Simulation summary

compound	symmetry	system	theory	result
Ca0.875Sr0.125V4O9	P4/n	random alloy	r²SCAN+U	mean nearest-neighbour Ca–O distance 2.44 Å; mean nearest-neighbour Sr–O distance 2.54 Å
Mg₀.₆₂₅Zn₀.₃₇₅GeAs₂	I4̄2d	random solid solution	r2SCAN	mean nearest-neighbour Zn–As distance 2.48 Å; mean nearest-neighbour Mg–As distance 2.59 Å
Ba₅Nb₀.₅Ta₃.₅O₁₅	P3̄m1	random solid solution	r2SCAN	mean nearest-neighbour Nb–O distance 1.96 Å; mean nearest-neighbour Ta–O distance 1.96 Å
CaMg₀.₂₅Co₀.₇₅Si₂O₆	C2/c	random solid solution	r²SCAN+U	mean nearest-neighbour Co–O distance 2.10 Å; mean nearest-neighbour Mg–O distance 2.08 Å
HfS0.741Se1.259	P-3m1	random alloy	r²SCAN+rVV10	mean nearest-neighbour Hf–S distance 2.54 Å; mean nearest-neighbour Hf–Se distance 2.67 Å
Ga0.867Mn0.133Sb	F-43m	random alloy	r²SCAN+rVV10	mean nearest-neighbour Ga–Sb distance 2.64 Å; mean nearest-neighbour Mn–Sb distance 2.67 Å
Sr2V0.375Ti0.625O4	I4/mmm	random alloy	r²SCAN+U	mean nearest-neighbour V–O distance 1.93 Å; mean nearest-neighbour Ti–O distance 1.96 Å
Pd₀.₇₅Pt₀.₂₅Te₂	P3̄m1	random solid solution	r²SCAN+rVV10	mean nearest-neighbour Pt–Te distance 2.70 Å; mean nearest-neighbour Pd–Te distance 2.71 Å